MnSeO4 (Cmcm): theory against experiment

Density: lab: 4.311 g/cm³ (α, NiSO4 type, X-ray density); 4.175 g/cm³ (α, NiSO4 type, X-ray density) | calculated: r2SCAN+U+rVV10 4.23 g/cm³; r2SCAN 4.169 g/cm³; r2SCAN+U 4.14 g/cm³; PBE 4.01 g/cm³; HSE06 4.07 g/cm³; r2SCAN+rVV10 4.28 g/cm³; rev-vdW-DF2 4.183 g/cm³
Néel temperature: lab: 20.5 K (α, NiSO4 type) | calculated: r2SCAN+U 26 K; r2SCAN+U fit to orders, Monte Carlo 25 K